DFT results

[RPBE] AlSc (space group Pm-3m), Sc self-interstitial (Sc_{i}) (remark: not checked against measurements; its lowest form is Sc on Al's site plus Al interstitial): effective E_f of the defect in stoichiometric material at 300 °C = 3.37 eV, E_bind (Sc on Al's site and Al interstitial, positive if bound) = 0.25 eV